Simulation summary

With GGA-PBEsol, we obtain for In2TlAl2Sb5 (Imm2) (under 1.5 GPa) (remark: doubtful: the gap is so narrow that the bands may be crossed or inverted) a computed smallest direct gap of 0.061 eV.
With HSE06 hybrid DFT, we obtain for K2SrSnTe4 (I-42m) a density of 4.408 g/cm³, a mean distance to the nearest neighbour of 3.031 Å, a lattice constant a of 8.618 Å, a lattice constant c of 8.064 Å and a mean distance from the K site to its 14 nearest neighbours of 3.953 Å.
Calculations on Fe2CrCSn (P4/mmm) (-1.5% [001] uniaxial strain) with HSE06 hybrid DFT (remark: doubtful) yield a lowest optical phonon at the zone centre (negative if imaginary) of 133.5 cm⁻¹.
Calculations on Ga2C (P63/mmc) (same cell size and shape as Al2C) with HSE06 hybrid DFT yield a computed smallest direct gap of 2.248 eV.
With PET-MAD-S 1.6 (machine-learned potential), we obtain for LaScGa2 (P4/mmm) (-0.5% uniaxial strain along [001]) a volume of 22 Å³/atom.
Calculations on Zn2SiGePAs3 (P1) with GGA-PBEsol yield a volume of 21 Å³/atom.
With r2SCAN meta-GGA, we obtain for ordered Mg0.5Cd0.25Zn0.25Se (P-42m) a computed band gap of 2.2 eV.
With DFT-LDA, we obtain for Ti3GaC (Cmcm) a computed band gap of 0.0 eV.